DFT results

According to PBEsol on HSE06 geometries, interstitial H (charge -1; 2.6 Å into the Si from the interface; nearest its centre are H at 0.0 Å, Si at 1.7 Å and Si at 2.4 Å) in a stack of Si(110) with an overlayer of SiO2 (remark: atoms' shifts narrowly missed their lab check; one small model of the interface) has a defect-induced Si 2p BE shift in the initial-state approximation (one atom, 1.7 Å from the defect center) of -0.86 eV, a defect-induced Si 2p BE shift without final-state effects (one atom 2.4 Å from the defect center, lower signed value of the 2 site types there) of -0.45 eV, a defect-induced chemical shift of the silicon 2p binding energy (initial state, one atom, higher-valued of 2 environments at 2.4 Å from the defect centre) of -0.39 eV, a defect-induced Si 2p BE shift in the initial-state approximation (one atom, 2.5 Å from the defect center) of -0.56 eV, an average initial-state Si 2p BE shift due to the defect for the 2 atoms in the lower-valued of 2 groups 2.6 Å from its center of -0.57 eV and a defect-induced chemical shift of the silicon 2p binding energy (initial state, one atom, higher-valued of 2 environments at 2.6 Å from the defect centre) of -0.43 eV.
At the PBEsol on HSE06 geometries level, interstitial C (charge +1; spin moment 1 μB; 1.1 Å into the amorphous SiO2 from the interface; nearest its centre are C at 0.0 Å, O at 1.1 Å and C at 1.3 Å) in a stack of SiO2/4H-SiC(1-100) (remark: atoms' shifts narrowly missed their lab check; one small model of the interface; includes a wider rearrangement of the stack; atoms move off their sites) shows a defect-induced Si 2p BE shift in the initial-state approximation (one atom, 2.9 Å from the defect center) of 1.10 eV, a defect-induced O 1s BE shift in the initial-state approximation (one atom, 3.1 Å from the defect center) of 0.60 eV, a defect-induced C 1s BE shift in the initial-state approximation (one atom, 3.2 Å from the defect center) of 0.62 eV, a defect-induced C 1s BE shift in the initial-state approximation (one atom, 3.4 Å from the defect center) of 0.64 eV, a defect-induced Si 2p BE shift in the initial-state approximation (one atom, 3.4 Å from the defect center) of 0.65 eV and a defect-induced C 1s BE shift in the initial-state approximation (one atom, 3.5 Å from the defect center) of 0.45 eV.